Computed values

ordered Cs0.25K0.75H (I4/mmm)
functional: r2SCAN meta-GGA
computed electronic band gap: 2.95 eV

AgAuIn2Bi2 (F222)
functional: MS0
electronic density of states near the Fermi level (within about 0.2 eV): 0.356 states/eV per atom

Ti3In (Pm-3n)
functional: r2SCAN meta-GGA
formation energy: -0.18 eV atom⁻¹

BaScLiSSe2 (Cmcm)
functional: evGW0@r2SCAN
computed electronic band gap: 2.84 eV

chalcopyrite silver indium diselenide, under uniaxial strain of -4.5% in the [110] direction, other dimensions fixed
functional: r2SCAN+D4
energy relative to the unstrained structure: 13.67 meV atom⁻¹
σ_uniaxial (tensile > 0): -3.525 GPa

ordered NbOI0.5Br1.5 (P1), uniaxially strained by +2% along [010]
functional: mTASK
computed electronic band gap: 1.32 eV

baddeleyite-type titania (P2_1/c), +4.5% shear, axes [100] and [010]
functional: r2SCAN meta-GGA
mean nearest-neighbour distance: 1.904 Å
distance from oxygen to the closest atom in its first coordination shell: 1.843 Å
distance from oxygen to the furthest atom in its first coordination sphere: 2.269 Å

In3Ga2Al2Sb7 (I-4m2)
functional: HSE06 hybrid DFT
computed direct band gap: 0.778 eV

NaRuF6 (R-3)
functional: r2SCAN meta-GGA
D_calc: 3.397 g/cm³
mean nearest-neighbour distance: 1.919 Å
distance from ruthenium to the closest atom in its first coordination shell: 1.867 Å
distance from ruthenium to the furthest atom in its first coordination sphere: 1.867 Å

Au2CrO2 (P-3m1), under biaxial strain of -1% in the (0001) plane
functional: r2SCAN+rVV10
remark: doubtful
electronic density of states near the Fermi level (within about 0.2 eV): 0.374 states/eV per atom

In6P5As (Pmm2)
functional: GFN1-xTB (tight binding)
remark: without LO-TO splitting
ω_max(Γ): 348 cm⁻¹

KLiSeO4 (F-43m)
functional: DFT (PBEsol)
formation energy: -1.44 eV atom⁻¹